Formula & Space group & Method & Computed band gap [eV] & experiment \\
\hline
Cu2CdGeS4 & I-42m & HSEsol & 1.69 & Cu2CdGeS4 (orthorhombic, Pmn21): band gap 2.05 eV \\
Au1 Ge1 Li1 O4 & C2/c, #15 & HSE06 & 2.91 & - \\
Li4SrCa5 & R-3m & PBE+D3 & 0.00 & - \\
thallium lutetium scandium oxide (TlLu₆Sc₅O₁₈) & Cm, #8 & HSE06 & 4.18 & - \\